Computed values

At the TM level, cubic ScPt7 (Fm-3m) shows a ΔHf of -0.49 eV per atom.
At the rVV10 level, cubic CrAu3 (Pm-3m) shows a ΔHf of 0.11 eV per atom.
At the PET-OMat-S (machine-learned potential) level, monoclinic MgCu2InGaS5 (Cm) shows a ΔHf of -0.69 eV per atom.
According to LDA, Li2CdZnAs2 (R3m) has a ΔHf of -0.46 eV per atom.
At the r2SCAN level, cubic PbZn3S4 (P-43m) shows a ΔHf of -0.74 eV per atom.
According to SevenNet-0 (machine-learned potential), rhombohedral Ti2Mn3Fe (R-3m) has a ΔHf of -0.33 eV per atom.
At the WC level, tetragonal lithium metaborate (I-42d) shows a ΔHf of -2.45 eV per atom. When LiBO2 (P21/c) is measured, the formation enthalpy is -1032.2 kJ/mol (298.15 K).
According to r2SCAN, tetragonal CsCaP (P4/nmm) has a ΔHf of -0.99 eV per atom.
At the LDA level, trigonal HfZrSe2Te2 (P-3m1) shows a ΔHf of -1.08 eV per atom.
At the TM level, Zr3Mg2 (R-3m) shows a ΔHf of 0.12 eV per atom.
At the r2SCAN level, tetragonal PtAu2Zn (I-4m2) shows a ΔHf of -0.21 eV per atom.
At the r²SCAN+D3(BJ) level, BaCaAg2P2 (P-3m1) (remark: doubtful: it includes the strain energy of another functional's geometry) shows a ΔHf of -0.87 eV per atom.
According to PBEsol, La2ScInO6 (R-3) has a ΔHf of -3.06 eV per atom.
At the HSE06 level, tetragonal Zn2Cu (P4/nmm) shows a ΔHf of -0.04 eV per atom. As measured, Zn2Cu (phase not stated) has a formation enthalpy of -10.4 kcal/mol, or -0.15 eV/atom (298 K).
At the WC level, cubic YTiAl4 (F-43m) shows a ΔHf of -0.40 eV per atom.
At the LDA level, tetragonal AgCu2PS4 (I-42m) (remark: doubtful: it includes the strain energy of another functional's geometry) shows a ΔHf of -0.35 eV per atom.
At the PBEsol level, orthorhombic Ti3Ru4Ta (Pmmm) shows a ΔHf of -0.65 eV per atom.
At the PBEsol level, Ti4IrAu (P4/mmm) shows a ΔHf of -0.54 eV per atom.
At the r2SCAN level, orthorhombic BaAlGaSe4 (Ama2) shows a ΔHf of -1.41 eV per atom.
According to vdW-DF2, tetragonal KNaMg2Bi2 (P4mm) has a ΔHf of -0.49 eV per atom.
According to MACE-MPA-0 (machine-learned potential), trigonal Mg3ZnS3Se (P3m1) has a ΔHf of -1.21 eV per atom.
At the SevenNet-0 (machine-learned potential) level, tetragonal AgZn2InO4 (I-42m) shows a ΔHf of -1.15 eV per atom.
At the r2SCAN level, Hf2AuNi (Amm2) shows a ΔHf of -0.46 eV per atom.
At the PBEsol level, hexagonal SrPd5 (P6/mmm) shows a ΔHf of -0.34 eV per atom.